Relaxed structures from a DFT study of these cases:
- dicobalt hexacarbonyl tert-butylacetylene adsorbed on a full inhibitor layer of aniline (bound by aniline → C6H6N* + ½ H2; 4.5 per nm²) on bare TiN(100)
- the reaction CCTBA → Co2(CO)5(C6H10)* + CO* (CCTBA = dicobalt hexacarbonyl tert-butylacetylene) at a full inhibitor layer of aniline (bound by aniline → C6H6N* + ½ H2; 4.5 per nm²) on bare TiN(100)
- the reaction CCTBA → Co2(CO)6* + C6H10* (CCTBA = dicobalt hexacarbonyl tert-butylacetylene) at a full inhibitor layer of aniline (bound by aniline → C6H6N* + ½ H2; 4.5 per nm²) on bare TiN(100)
- the reaction [C6H6N]* + CCTBA → [C6H6N]Co2(CO)5(C6H10)* + CO (CCTBA = dicobalt hexacarbonyl tert-butylacetylene) at a full inhibitor layer of aniline (bound by aniline → C6H6N* + ½ H2; 4.5 per nm²) on bare TiN(100)
- dicobalt hexacarbonyl tert-butylacetylene adsorbed on a full inhibitor layer of aniline (bound by aniline → C6H6N* + ½ H2; 4.5 per nm²), less one molecule per cell, on bare TiN(100)
- the reaction CCTBA → Co2(CO)5(C6H10)* + CO* (CCTBA = dicobalt hexacarbonyl tert-butylacetylene) at a full inhibitor layer of aniline (bound by aniline → C6H6N* + ½ H2; 4.5 per nm²), less one molecule per cell, on bare TiN(100)
- the reaction [C6H6N]* + CCTBA → [C6H6N]Co2(CO)5(C6H10)* + CO (CCTBA = dicobalt hexacarbonyl tert-butylacetylene) at a full inhibitor layer of aniline (bound by aniline → C6H6N* + ½ H2; 4.5 per nm²), less one molecule per cell, on bare TiN(100)
- the reaction CCTBA → Co2(CO)6* + C6H10* (CCTBA = dicobalt hexacarbonyl tert-butylacetylene) at a full inhibitor layer of aniline (bound by aniline → C6H6N* + ½ H2; 4.5 per nm²), less one molecule per cell, on bare TiN(100)

They can include metastable forms and reference structures, such as a clean host or a free molecule. Learned potentials proposed many of the starting structures, and made any amorphous part.

A slab (C54Co2H52N87O6Ti80), relaxed in r2SCAN+rVV10 with the first 80 atoms held:
281
Lattice="13.3585 0 0 0 13.3585 0 0 0 32.5" pbc="T T F"
N 0 0 6
N 6.679 0 6
Ti 4.676 0.668 6
Ti 11.355 0.668 6
N 2.672 1.336 6
N 9.351 1.336 6
Ti 0.668 2.004 6
Ti 7.347 2.004 6
N 5.343 2.672 6
N 12.023 2.672 6
Ti 3.34 3.34 6
Ti 10.019 3.34 6
N 1.336 4.008 6
N 8.015 4.008 6
Ti 6.011 4.676 6
Ti 12.691 4.676 6
N 4.008 5.343 6
N 10.687 5.343 6
Ti 2.004 6.011 6
Ti 8.683 6.011 6
N 0 6.679 6
N 6.679 6.679 6
Ti 4.676 7.347 6
Ti 11.355 7.347 6
N 2.672 8.015 6
N 9.351 8.015 6
Ti 0.668 8.683 6
Ti 7.347 8.683 6
N 5.343 9.351 6
N 12.023 9.351 6
Ti 3.34 10.019 6
Ti 10.019 10.019 6
N 1.336 10.687 6
N 8.015 10.687 6
Ti 6.011 11.355 6
Ti 12.691 11.355 6
N 4.008 12.023 6
N 10.687 12.023 6
Ti 2.004 12.691 6
Ti 8.683 12.691 6
Ti 0 0 8.112
Ti 6.679 0 8.112
N 4.676 0.668 8.112
N 11.355 0.668 8.112
Ti 2.672 1.336 8.112
Ti 9.351 1.336 8.112
N 0.668 2.004 8.112
N 7.347 2.004 8.112
Ti 5.343 2.672 8.112
Ti 12.023 2.672 8.112
N 3.34 3.34 8.112
N 10.019 3.34 8.112
Ti 1.336 4.008 8.112
Ti 8.015 4.008 8.112
N 6.011 4.676 8.112
N 12.691 4.676 8.112
Ti 4.008 5.343 8.112
Ti 10.687 5.343 8.112
N 2.004 6.011 8.112
N 8.683 6.011 8.112
Ti 0 6.679 8.112
Ti 6.679 6.679 8.112
N 4.676 7.347 8.112
N 11.355 7.347 8.112
Ti 2.672 8.015 8.112
Ti 9.351 8.015 8.112
N 0.668 8.683 8.112
N 7.347 8.683 8.112
Ti 5.343 9.351 8.112
Ti 12.023 9.351 8.112
N 3.34 10.019 8.112
N 10.019 10.019 8.112
Ti 1.336 10.687 8.112
Ti 8.015 10.687 8.112
N 6.011 11.355 8.112
N 12.691 11.355 8.112
Ti 4.008 12.023 8.112
Ti 10.687 12.023 8.112
N 2.004 12.691 8.112
N 8.683 12.691 8.112
N 13.354 0.009 10.208
Ti 4.699 0.655 10.226
N 2.676 1.331 10.246
Ti 0.667 2.006 10.25
N 5.341 2.679 10.249
Ti 9.989 3.337 10.243
Ti 3.307 3.352 10.22
Ti 6.054 4.686 10.23
Ti 12.731 4.675 10.233
N 4.008 5.343 10.248
Ti 1.96 6.003 10.216
Ti 8.64 5.993 10.225
Ti 4.705 7.331 10.214
Ti 11.383 7.326 10.206
N 2.68 8.009 10.234
N 9.358 8.004 10.23
Ti 0.669 8.677 10.215
Ti 7.346 8.672 10.215
N 5.338 9.358 10.238
N 12.018 9.354 10.237
Ti 3.31 10.038 10.221
Ti 9.994 10.034 10.211
N 8.02 10.684 10.241
Ti 6.054 11.367 10.225
Ti 12.74 11.364 10.241
N 4.009 12.024 10.242
Ti 1.968 12.689 10.243
Ti 8.647 12.707 10.23
N 6.676 0.01 10.264
Ti 11.367 0.666 10.259
N 9.357 1.333 10.257
Ti 7.361 2.006 10.257
N 12.016 2.676 10.267
N 1.336 4.005 10.252
N 8.016 3.999 10.271
N 10.685 5.336 10.25
N 6.678 6.681 10.264
N 13.356 6.679 10.253
N 1.339 10.683 10.254
N 10.69 12.025 10.252
Ti 2.667 1.354 12.249
Ti 5.35 2.67 12.23
Ti 10.686 5.338 12.231
Ti 4.004 5.353 12.235
Ti 2.673 8.019 12.214
Ti 9.356 8.017 12.206
Ti 5.35 9.348 12.221
Ti 12.029 9.357 12.225
Ti 3.984 12.026 12.238
Ti 10.686 12.015 12.237
N 4.651 0.673 12.336
Ti 9.355 1.337 12.326
N 0.679 2.023 12.34
Ti 12.033 2.658 12.286
N 3.36 3.345 12.324
N 2.017 6.026 12.317
N 8.701 6.019 12.332
N 4.643 7.347 12.316
N 11.325 7.344 12.312
N 0.674 8.673 12.286
N 7.362 8.691 12.291
N 10.045 10.004 12.317
N 6.007 11.349 12.324
N 2.033 12.69 12.331
N 8.69 12.684 12.294
Ti 13.356 13.344 12.316
N 11.342 0.661 12.354
N 7.335 2.014 12.384
N 10.037 3.34 12.353
N 5.992 4.685 12.359
N 12.686 4.686 12.354
N 3.351 10.009 12.353
Ti 8.054 10.669 12.444
N 12.674 11.331 12.353
Ti 1.363 4.01 12.533
Ti 6.65 6.709 12.537
Ti 13.33 6.679 12.501
Ti 1.357 10.652 12.523
Ti 6.635 13.32 12.525
Ti 8.008 4.018 12.577
H 3.227 2.042 14.322
C 0.21 0.049 14.436
H 9.479 8.429 14.434
N 8.179 10.763 14.424
O 9.368 1.031 14.545
N 1.444 4.046 14.498
N 8.12 4.264 14.534
N 13.273 6.949 14.455
N 6.583 7.162 14.463
H 2.657 8.235 14.514
N 1.279 10.575 14.475
H 4.965 11.096 14.466
N 6.558 13.294 14.521
H 11.726 4.778 14.663
H 8.748 5.053 14.674
H 0.497 7.746 14.701
H 7.154 7.981 14.655
H 7.793 11.673 14.679
H 4.991 5.035 14.778
H 0.627 11.279 14.791
H 7.085 0.73 14.872
H 0.964 4.863 14.872
H 6.149 2.501 15.004
O 11.919 2.31 15.091
C 2.714 2.12 15.278
C 9.563 0.211 15.364
C 9.279 8.861 15.411
O 0.44 0.007 15.548
C 1.839 3.204 15.503
C 2.358 8.64 15.48
C 8.667 10.129 15.501
C 5.163 11.502 15.453
C 11.8 5.372 15.569
C 12.61 6.522 15.575
C 5.919 6.795 15.609
C 1.688 9.867 15.571
C 5.98 12.638 15.592
C 5.095 5.658 15.664
C 7.605 3.903 15.752
C 6.59 2.946 15.893
O 11.965 10.682 15.934
H 3.719 0.407 16.076
C 11.748 1.869 16.145
C 3.062 1.242 16.293
C 11.221 11.457 16.35
H 10.081 7.165 16.4
H 4.107 9.928 16.428
H 3.138 6.946 16.492
C 9.637 8.142 16.525
C 2.665 7.906 16.611
C 4.674 10.834 16.566
H 10.584 4.039 16.715
C 11.2 4.929 16.739
C 1.389 3.396 16.828
H 8.746 5.37 16.834
C 12.762 7.213 16.795
C 6.089 7.54 16.795
H 13.344 8.124 16.811
H 6.691 8.442 16.767
C 8.564 10.702 16.81
Co 10.052 12.699 16.775
H 3.93 4.348 16.884
C 8.043 4.553 16.926
C 4.535 5.245 16.863
C 1.42 10.355 16.867
H 7.935 11.581 16.937
C 6.267 13.049 16.908
H 6.957 0.507 17.048
H 0.735 4.238 17.04
H 0.949 11.321 16.965
C 6.075 2.643 17.143
H 5.239 1.964 17.216
C 2.591 1.437 17.584
Co 11.47 1.101 17.72
C 9.499 0.86 17.85
H 8.72 1.609 17.822
C 1.769 2.533 17.841
C 9.41 8.654 17.807
C 11.374 5.61 17.938
C 2.372 8.391 17.879
C 8.873 9.917 17.933
C 4.912 11.302 17.853
C 4.763 5.956 18.035
C 12.171 6.751 17.955
C 5.529 7.117 17.986
C 1.759 9.635 17.996
C 5.708 12.428 18.011
C 12.831 0.094 18.24
C 7.57 4.197 18.172
C 6.589 3.216 18.298
H 2.863 0.747 18.373
C 10.105 13.338 18.649
H 9.647 8.059 18.679
H 4.494 10.782 18.706
O 0.311 12.806 18.679
H 1.409 2.715 18.848
H 10.896 5.257 18.842
H 2.622 7.803 18.753
C 11.806 2.394 18.851
H 12.318 7.304 18.876
H 5.696 7.702 18.884
H 8.665 10.31 18.916
H 7.934 4.724 19.048
H 4.34 5.61 18.971
H 1.537 10.054 18.972
H 5.931 12.812 19.001
H 6.177 2.961 19.267
O 12.115 3.178 19.629
H 10.606 10.802 19.584
H 8.048 11.936 19.646
C 10.001 12.845 20.071
H 11.897 11.804 20.231
H 7.969 0.194 20.328
C 10.833 11.582 20.309
C 8.511 12.606 20.368
H 11.561 0.744 20.936
H 9.966 1.518 20.87
C 10.489 0.574 21.04
H 10.645 11.194 21.314
H 8.39 12.179 21.367
H 10.295 0.255 22.067
